With r2SCAN, with independent particles, we obtain for Ba4InBi4 [P42/nmc] a film k at 365 nm of 1.71 and a film RI at 365 nm of 2.76. Calculations on LiPrAsH [P4/nmm] with r2SCAN with the gap of HSE06, with independent particles yield a film k at 365 nm of 1.80 and a film RI at 365 nm of 2.89. With r2SCAN with the gap of HSE06, with independent particles, we obtain for rock-salt aluminum nitride a film k at 365 nm of 0.00 and a film RI at 365 nm of 2.19. Calculations on Cu2ZnSiTe4 [I-4] with r2SCAN with the gap of HSE06, with independent particles yield a film k at 365 nm of 1.63 and a film RI at 365 nm of 3.74. With r2SCAN+rVV10, with independent particles, we obtain for La₅Te₄Br [R-3m] a film k at 365 nm of 0.45 and a film RI at 365 nm of 2.27. With r2SCAN, with independent particles, we obtain for Ni₅Cu₆ [C2/m] a film k at 365 nm of 2.71 and a film RI at 365 nm of 1.63. Calculations on LaScSi [I4/mmm] with r2SCAN, with independent particles yield a film k at 365 nm of 2.18 and a film RI at 365 nm of 2.32. With r2SCAN, with independent particles, we obtain for Zr₆C₃O₂ [C2/m] a film k at 365 nm of 1.83 and a film RI at 365 nm of 2.03. With r2SCAN with the gap of HSE06, with independent particles, we obtain for MnSn(BO3)2 [R-3] a film k at 365 nm of 0.00 and a film RI at 365 nm of 1.85. Calculations on orthorhombic silver(I) selenide with r2SCAN, with independent particles yield a film k at 365 nm of 1.93 and a film RI at 365 nm of 2.77. With r2SCAN, with independent particles, we obtain for V3H4 [Fd-3m] a film k at 365 nm of 3.00 and a film RI at 365 nm of 1.90. Calculations on Hf5ZnSb2 [I4/mcm] with r2SCAN, with independent particles yield a film k at 365 nm of 1.81 and a film RI at 365 nm of 2.77. With r2SCAN, with independent particles, we obtain for CaBe2Ge2-type SrPd₂Sb₂ a film k at 365 nm of 1.77 and a film RI at 365 nm of 2.39. With r2SCAN, with independent particles, we obtain for PrPd₄Sb₂ [P4₂/mnm] a film k at 365 nm of 2.06 and a film RI at 365 nm of 2.10. With r2SCAN with the gap of HSE06, with independent particles, we obtain for La3SiN4F [Pnma] a film k at 365 nm of 0.02 and a film RI at 365 nm of 2.91. Calculations on tr3-calcium disilicide with r2SCAN, with independent particles yield a film k at 365 nm of 2.43 and a film RI at 365 nm of 3.13. With r2SCAN, with independent particles, we obtain for BaPtBi [P-6m2] a film k at 365 nm of 1.78 and a film RI at 365 nm of 2.62. With r2SCAN, with independent particles, we obtain for α-ZrPt a film k at 365 nm of 2.15 and a film RI at 365 nm of 2.91. Calculations on Hf2FeSi2 [C2/m] with r2SCAN, with independent particles yield a film k at 365 nm of 2.14 and a film RI at 365 nm of 2.85. With r2SCAN+rVV10, with independent particles, we obtain for Ni₆SbTe₂ [I-4m2] a film k at 365 nm of 1.78 and a film RI at 365 nm of 1.99. Calculations on ScSn₂ [I4₁/amd] with r2SCAN, with independent particles yield a film k at 365 nm of 3.16 and a film RI at 365 nm of 2.35. Calculations on Heusler Ni2ZrIn [Fm-3m] with r2SCAN, with independent particles yield a film k at 365 nm of 2.26 and a film RI at 365 nm of 3.24. Calculations on Sc₅SbSe₄ [Immm] with r2SCAN, with independent particles yield a film k at 365 nm of 1.25 and a film RI at 365 nm of 2.33. With r2SCAN, with independent particles, we obtain for LaRuSi₃ [I4mm] a film k at 365 nm of 2.37 and a film RI at 365 nm of 2.55. Calculations on ThRu₃Si₂ [P6/mmm] with r2SCAN, with independent particles yield a film k at 365 nm of 2.61 and a film RI at 365 nm of 2.59. With r2SCAN, with independent particles, we obtain for Ho4PS3 [I4/mmm] a film k at 365 nm of 0.68 and a film RI at 365 nm of 2.18. With r2SCAN+rVV10, with independent particles, we obtain for NaY₂Te₃ [Immm] a film k at 365 nm of 1.16 and a film RI at 365 nm of 3.12. With r2SCAN with the gap of HSE06, with independent particles, we obtain for MgSnAsP [I2₁2₁2₁] a film k at 365 nm of 1.01 and a film RI at 365 nm of 3.40. With r2SCAN, with independent particles, we obtain for Pr₄AsS₃ [Pm-3m] a film k at 365 nm of 0.87 and a film RI at 365 nm of 2.31. With r2SCAN, with independent particles, we obtain for Mg14AgIn [P4/mmm] a film k at 365 nm of 3.19 and a film RI at 365 nm of 0.35. With r2SCAN+rVV10, with independent particles, we obtain for Sc₂BiTe [R-3m] a film k at 365 nm of 1.82 and a film RI at 365 nm of 2.85. With r2SCAN, with independent particles, we obtain for Mn₃FeGe₂ [Ibam] a film k at 365 nm of 2.32 and a film RI at 365 nm of 2.22.